DFT results

crystal  system  method  remark  result
the reaction Mo((CH3)3CN)(N(CH3)2)2* → Mo((CH3)3CN)(N(CH3)2)* + N(CH3)2* on Mo(110)  -  rev-vdW-DF2  this method missed its lab check  barrier height from the adsorbed reactant to the transition state 0.58 eV
C₆H₆* → cyclo[CCHCHCHCHCH]* + H* on the Ru(101̄5) surface  -  optB88-vdW//rev-vdW-DF2  the same calculation in rev-vdW-DF2 missed its lab check  barrier height from the adsorbed reactant to the transition state 0.57 eV; apparent activation energy relative to the gas-phase reactant -1.80 eV
CH₃CHCHC(a) → CH₃CCHC(a) + H(a) on the Rh(111) facet  -  r²SCAN+rVV10//rev-vdW-DF2  the same calculation in rev-vdW-DF2 missed its lab check; the slab's lower magnetic state isn't used  barrier height from the adsorbed reactant to the transition state 0.50 eV
the reaction SiBrCl2* → SiCl2* + Br* on Si-terminated C49-TiSi2(021) (axes a < c < b)  -  rev-vdW-DF2  this method missed its lab check  barrier height from the adsorbed reactant to the transition state 0.45 eV
reaction AlH2(Cp)* → AlH(Cp)* + H* on Al-terminated RuAl(100)  -  optB88-vdW//rev-vdW-DF2  the same calculation in rev-vdW-DF2 missed its lab check; the saddle has no imaginary mode on a rigid slab  barrier height from the adsorbed reactant to the transition state 0.99 eV; apparent activation energy relative to the gas-phase reactant -1.51 eV
the reaction MoF6* → MoF5* + F* on Si-terminated hexagonal MoSi2(10-11)  -  r²SCAN+rVV10//rev-vdW-DF2  the same calculation in rev-vdW-DF2 missed its lab check; the surface itself rearranges  barrier height from the adsorbed reactant to the transition state 0.73 eV; apparent activation energy relative to the gas-phase reactant -1.94 eV
W(OH)F₄* → WF₄* + OH* on W(110)  -  r²SCAN+rVV10//rev-vdW-DF2  the same calculation in rev-vdW-DF2 missed its lab check  barrier height from the adsorbed reactant to the transition state 0.11 eV
the reaction Cu(iPr-amd)* → Cu(CH3CH(CH3)NC(CH3)NC(CH3)CH3)* + H* on Cu(111)  iPr-amd: N,N'-diisopropylacetamidinate  optB88-vdW//rev-vdW-DF2  the same calculation in rev-vdW-DF2 missed its lab check  barrier height from the adsorbed reactant to the transition state 0.83 eV; apparent activation energy relative to the gas-phase reactant -2.29 eV
ring-opening step cyclo[CCCCHCHCH]* → CCHCHCHCC* on the Al-terminated Al₃Ti(110) surface  -  rev-vdW-DF2  this method missed its lab check; the saddle has no imaginary mode on a rigid slab  barrier height from the adsorbed reactant to the transition state 1.21 eV
reaction cyclo[CH(Si)CHCHCHCH]* → (Cp)* + Si* on Co/Si-terminated CoSi(100)  -  r²SCAN+rVV10//rev-vdW-DF2  the same calculation in rev-vdW-DF2 missed its lab check; the slab's lower magnetic state isn't used  barrier height from the adsorbed reactant to the transition state 0.38 eV
CH₃CH₂CH(a) → CH₃CH₂C(a) + H(a) on the Ir(211) facet  -  rev-vdW-DF2  this method missed its lab check  barrier height from the adsorbed reactant to the transition state 0.31 eV
CH₃O* → HCHO* + H* on Al/Ni-terminated NiAl(110)  -  optB88-vdW//rev-vdW-DF2  the same calculation in rev-vdW-DF2 missed its lab check  barrier height from the adsorbed reactant to the transition state 1.32 eV
CH₃CH(CH₃)NC(CH₃)N* → CH₃CH(CH₂)NC(CH₃)N* + H* on Al/Co-terminated CoAl(110)  -  RPBE//rev-vdW-DF2  -  barrier height from the adsorbed reactant to the transition state 0.87 eV
reaction chain-C6* → CCCCC* + C* on Ni-terminated δ-Ni2Si(100) (axes b < a < c)  chain-C6: a chain of bare carbon atoms  rev-vdW-DF2  this method missed its lab check; the barrier may be too low, as DFT didn't follow the whole path  barrier height from the adsorbed reactant to the transition state 1.61 eV
elementary step BBB* → B2* + B* on the Si-terminated (011) surface of IrSi (axes b < a < c)  -  optB88-vdW//rev-vdW-DF2  the same calculation in rev-vdW-DF2 missed its lab check; the saddle has no imaginary mode on a rigid slab  barrier height from the adsorbed reactant to the transition state 0.73 eV
I loss from cyclic C(CH₂CH₃)(SiI)CHCHCHCH* to cyclic C(CH₂CH₃)(Si)CHCHCHCH* and adsorbed I on Si-terminated CoSi₂(111)  -  optB88-vdW//rev-vdW-DF2  the same calculation in rev-vdW-DF2 missed its lab check; the saddle has no imaginary mode on a rigid slab; an earlier saddle may be higher  barrier height from the adsorbed reactant to the transition state 0.41 eV